{"compound": "C₁₀H₈N₄O₂", "space_group": "P2₁/c, no. 14", "method": "r²SCAN+rVV10", "CBM effective mass [m₀]": 36.00}
{"compound": "ZnGe₂F₆", "space_group": "C2/c, no. 15", "method": "r2SCAN meta-GGA", "CBM effective mass [m₀]": 2.10}